HSE06 gives CsYS2 (R-3m) a calculated E<sub>g</sub> of 3.1 eV.

PET-OMat-S+D3(BJ) (machine-learned potential) gives ZrPtS4 (C2/m) a volume of 20 Å³ per atom.